First-principles data

RPBE run on single Zn adatom at an A step (with a square microfacet) of Ir(111) (remark: the same calculation in r2SCAN+rVV10 missed its lab check on barriers) finished: hopping barrier on the upper terrace = 0.098 eV, hopping barrier along the step's foot = 0.530 eV, barrier for descending the step by a hop, from its upper edge = 0.020 eV, Ehrlich-Schwoebel barrier by a hop (descent saddle less terrace saddle) = -0.116 eV